[HSE06 ΔSCF on r2SCAN+rVV10 geometries] clean (001) face of HfO₂ in the monoclinic phase, surface Hf atom (bonded to 6 O, and to Cl of the adsorbate; 1.2 Å below the adsorbate-free surface's top heavy atom) beside reacted SiCl4 (split into Cl3Si (on Hf and O) and Cl (on Hf)), adsorbed at an areal density of 0.95/nm² (remark: its lab check passed, but had no case like this; the surface is metastable, as it has a lower form; includes a rearrangement of the slab; other products may be lower; less sure for a transition metal in a compound): binding energy offset of the hafnium 4f7/2 photoemission peak from the substrate's own peak = 0.43 eV
[PBE0-D3(BJ) on r2SCAN+rVV10 geometries] SiOCN (amorphous, 11 at% H, model formula Si₄₀O₄₀N₁₈C₁₀H₁₄), reaction Si-C + HCl → Si-Cl + H-C of one molecule with one Si-C bond, representative Si–C bond (1.88 Å) at an Si with 2 O, 1 N and 1 C neighbours, the leaving C having 4 Si neighbours at 105°, 111° and 122° to it (remark: not checked against measurements; the glass is a bond-switching model): ΔE(free molecule + empty glass → pre-reaction complex) = -0.47 eV
[r²SCAN] a-In–Ga–Zn–O with cation ratio In:Ga:Zn = 5:1:6, Zn atom (bonded to 4 O; 2.97 Å from the defect) at interstitial H (charge -1; as a hydroxyl; nearest metals Zn at 2.3 Å, Zn at 2.4 Å, Zn at 2.5 Å, In at 2.5 Å and Zn at 2.8 Å) (remark: such values missed their lab check; a learned potential made the glass; it may ionize in a larger cell; metals trap two of the electrons, and in HSE06 such forms are almost never as stable as charge +1): ⁶⁷Zn quadrupole coupling C_Q (eQV_zz/h) = 20.0 MHz, asymmetry parameter η of the electric field gradient tensor = 0.48
[ωB97M-V with measured sublimation enthalpies] reaction Ru(PhEt)(chd)(g) + 35/6 O3(g) → Ru(s) + C6H6(g) + 8 CO2(g) + 9/2 H2(g) + 3/2 H2O(g), PhEt: ethylbenzene, chd: 1,3-cyclohexadiene (remark: this method missed its lab check): enthalpy of reaction at 298 K = -48.10 eV
[DD-PBE0 on HSE06 geometries] wurtzite gallium mononitride (P6₃mc), iron at the gallium position paired with phosphorus at the nitrogen position (Fe_Ga–P_N), charge -1, spin 2, about Cs symmetry, nucleus: Ga with 4 N at 1.95 Å, 4.74 Å from the atom with the most spin: CQ(⁶⁹Ga) = 1.05 MHz, site spin magnetisation (Voronoi-cell integration) = 0.007 electrons
[r2SCAN+rVV10] α-cristobalite SiO₂(101) at a hydroxyl coverage of 4.9 nm⁻² (one OH per silanol Si), reaction O-SiH(NMe2)2* + Me2NNH2 → O-SiH(NMe2)(NHNMe2)* + HNMe2 (co-reactant's ligand exchange; following O-H* + SiH(NMe2)3 → O-SiH(NMe2)2* + HNMe2; the grafted Si is bonded to one O of the surface), computational cell spanning 1.63 nm^2 (remark: this method missed its lab check on barriers; a higher saddle may lie on the way): forward barrier from the adsorbed state = 1.24 eV, ΔETS (vs. separated reactants) = 0.17 eV, reverse activation barrier Ea,r with respect to the adsorbed products = 0.92 eV
[HSE06 ΔSCF on r2SCAN geometries] a-In–Ga–Zn–O with cation ratio In:Ga:Zn = 2:3:1, O atom (of a hydroxyl; neighbours Ga at 1.89 Å (which has 4 O), Ga at 2.11 Å (5 O); H at 0.971 Å; 0.97 Å from the defect) at interstitial H (charge +1; as a hydroxyl; nearest metals Ga at 2.4 Å, Ga at 2.5 Å, Ga at 3.2 Å, Ga at 3.2 Å and In at 3.5 Å) (remark: a learned potential made the glass; includes a lasting rearrangement of the glass; without the cell's charged background, about 0.2 eV higher per unit of positive charge): core-electron binding energy shift ΔCEBE of O 1s from the O mean in the defect-free film = 1.82 eV
[r2SCAN on HSE06 geometries] monoclinic zirconium(IV) oxide (P2₁/c), silver at the zirconium position (Ag_Zr), charge +2, spin 1/2, about C1 symmetry, nucleus: O with 3 Zr at 2.17 to 2.24 Å, with the most spin (remark: a lower, rearranged state exists; in a test radical the isotropic part was over 25% off the all-electron value): isotropic ¹⁷O HFCC = -88.2 MHz, anisotropic ¹⁷O hyperfine coupling constant b (A∥ = a + 2b) = -109 MHz